Within r2SCAN, tetragonal intermetallic HfTiAgCu (P4mm) is found to have an in-plane ρ$_{0}$ × λ (⊥ c) of 11.36 10⁻¹⁶ Ω m² and a ρλ product along [001] of 17.52 10⁻¹⁶ Ω m².

bcc Ta ((111)-plane biaxial strain: -1%) was studied in MS-B86bl, where its in-plane ρ$_{0}$ × λ (⊥ c) equals 4.122 10⁻¹⁶ Ω m², its ρλ product along [001] equals 4.055 10⁻¹⁶ Ω m², its strain-induced change in total energy equals 3.021 meV per atom and its avg. in-plane stress (+ = tension) equals -2.854 GPa.